the orthorhombic SnNiCuAg(010) surface (#40) (8.9-Å-thick slab) was studied in HSE06 hybrid DFT (remark: doubtful), where its DOS near E<sub>F</sub> (about ±0.2 eV) equals 0.340 states/eV per atom. tetragonal LiNaRb<sub>2</sub>Te<sub>2</sub> (#115) was studied in PET-MAD-S 1.6 (machine-learned potential), where its elastic constant C<sub>44</sub> equals 9.03 GPa, its polycrystalline Poisson's ratio ν (Hill average) equals 0.270, its longitudinal sound velocity v<sub>l</sub> (polycrystalline) equals 3.008 km/s, its S-wave velocity of the polycrystalline material equals 1.689 km/s and its Debye temperature (elastic) equals 171.4 K. A Zn-on-Nb substitution (Zn<sub>Nb</sub>) in ilmenite-type NbLiO<sub>3</sub> (#148) (x_Zn = 12.5%) was studied in DD-r2SCANH, where its calculated energy of the lowest unoccupied state relative to the highest occupied state equals 3.068 eV, its net spin magnetization integrated over the cell equals 3 μ_B and its highest spin magnetic moment among all atomic sites equals 0.765 μ_B. Within DFT (PBEsol), monoclinic NdH2O2Cl (010) (P21/m) (5.7 Å thick film) is found to have a total magnetic moment per atom of 0.50 μB/atom. Within vdW-DF2, tetragonal SnCaS<sub>2</sub> (#123) is found to have an elastic constant C<sub>44</sub> of 21.77 GPa, a polycrystalline Poisson's ratio ν (Hill average) of 0.249, a longitudinal sound velocity v<sub>l</sub> (polycrystalline) of 5.059 km/s, a S-wave velocity of the polycrystalline material of 2.924 km/s and a Debye temperature (elastic) of 326.3 K. A Pd-on-Co substitution (Pd<sub>Co</sub>) in tetragonal Co<sub>2</sub>CaBP (#107) (substitution level 1/10) was studied in r2SCAN+rVV10, where its ΔE<sub>sub</sub> equals 0.56 eV. Within r2SCAN meta-GGA, a Cl-on-O substitution (Cl<sub>O</sub>) in beta-PbO<sub>2</sub> (substitution level 1/16) is found to have an a-axis length of 5.080 angstrom, a unit cell dimension c of 3.475 angstrom, a mean dopant-site bond length (CN = 3) of 2.606 angstrom and a volumetric strain based on volume per atom of 5.293 %. Within r2SCAN meta-GGA, a neutral Ag-on-Te antisite (next to 4 Ni) in AgNi5Te8 (I-4m2) (28-atom cell) is found to have an average nearest-neighbor outward relaxation at the defect site of 0.151 angstrom and a largest displacement magnitude among host-lattice atoms of 0.370 angstrom. tetragonal Y<sub>2</sub>SrO<sub>4</sub> (#141) was studied in r2SCAN meta-GGA, where its a-axis length equals 6.915 angstrom and its unit cell dimension c equals 9.779 angstrom. Ti8Ga4CN3 (P-3m1) was studied in DFT-LDA, where its DOS near E<sub>F</sub> (about ±0.4 eV) equals 0.429 states/eV per atom. orthorhombic CsMnO4 (Pnma) was studied in HISS+SOC, where its calculated E<sub>gap</sub> equals 4.24 eV. Within HSE06 hybrid DFT, the (11-20) surface of In2TeSe (R-3m) (8.5 Å film) is found to have a DOS near E<sub>F</sub> (about ±0.2 eV) of 0.135 states/eV per atom.